ScTaMo$_{4}$ [#216] was studied in DFT-PBEsol, where its Drude plasma energy (mean over directions) equals 4.855 eV, its resistivity times mean free path, ρλ (mean over directions) equals 12.84 10⁻¹⁶ Ω m², its Poisson's ratio (Hill average) equals 0.352, its longitudinal speed of sound in a polycrystal equals 5.540 km/s, its transverse speed of sound in a polycrystal equals 2.647 km/s and its elastic Debye temperature equals 344.3 K.
BaGeSb [#187] was studied in DFT (r2SCAN), where its Drude plasma energy (mean over directions) equals 4.430 eV, its Drude plasma energy (in the basal plane) equals 4.837 eV, its Drude plasma energy (along c) equals 3.475 eV, its resistivity times mean free path, ρλ (mean over directions) equals 20.41 10⁻¹⁶ Ω m², its resistivity times mean free path, ρλ (in the basal plane) equals 17.81 10⁻¹⁶ Ω m² and its resistivity times mean free path, ρλ (along c) equals 28.84 10⁻¹⁶ Ω m².
HfNi2P2 [P-3m1] was studied in r2SCAN+rVV10, where its Drude plasma energy (mean over directions) equals 5.438 eV, its Drude plasma energy (in the basal plane) equals 5.288 eV, its Drude plasma energy (along c) equals 5.724 eV, its resistivity times mean free path, ρλ (mean over directions) equals 8.067 10⁻¹⁶ Ω m², its resistivity times mean free path, ρλ (in the basal plane) equals 8.469 10⁻¹⁶ Ω m² and its resistivity times mean free path, ρλ (along c) equals 7.367 10⁻¹⁶ Ω m².
Ga2Cu2ZrLu [P-6m2] was studied in DFT-PBEsol (remark: doubtful: two programs disagree under PBEsol), where its Drude plasma energy (mean over directions) equals 3.483 eV, its Drude plasma energy (along c) equals 3.760 eV, its resistivity times mean free path, ρλ (mean over directions) equals 13.92 10⁻¹⁶ Ω m² and its resistivity times mean free path, ρλ (along c) equals 10.17 10⁻¹⁶ Ω m².